Computed values

At the PBE level, a neutral oxygen monovacancy (site 2 of 4) in MgZn₃O₄ (space group P3m1, trigonal) (32-atom cell) shows an average outward breathing displacement of the defect's nearest neighbours of -0.064 Å and a maximum change in position of a host atom of 0.301 Å.
According to PET-OMAD-S (machine-learned potential), a neutral selenium monovacancy (site 1 of 4) in PtMo₃Se₈ (space group Pmm2, orthorhombic) (24-atom cell, from the pure elements) (remark: doubtful: it includes the strain energy of another functional's geometry) has a defect formation enthalpy ΔHf of 1.87 eV.
At the PBE level, a film, in (100) orientation, of HfZrSi₂ (about 11 Å thick (on the ordered crystal's own axes), with Sc for the outermost Zr) shows a theoretical bandgap of 0.00 eV.
At the PBEsol level, Ga₂AlPAs₂ (space group Pm, monoclinic) shows a lattice parameter a of 6.854 Å, a unit-cell edge length b of 3.958 Å and a lattice constant c of 9.688 Å.